Task: estimate the DFT (r2SCAN) result for AgAuMn (I4mm).
Answer: energy of formation -0.2 eV per atom

Task: estimate the DFT (r2SCAN) result for the PbMgSSe(11$\bar{2}$0) surface (P$\bar{6}$m2) (film thickness 4.0 Å).
Answer: ionization potential 5.6 eV

Q: What does rVV10 give for a Te$_{\mathrm{S}}^{0}$ center (site 1 of 2) in Mo$_{3}$S$_{3}$SeTe$_{2}$ (Cm) (36-atom supercell, elemental reference states)?
A: The defect formation energy is 1.3 eV.

Task: estimate the DFT (PBEsol) result for Hf$_{2}$Sc$_{2}$N$_{3}$ (C2/m).
Answer: lowest optical phonon at the zone centre (negative if imaginary) 137.9 cm⁻¹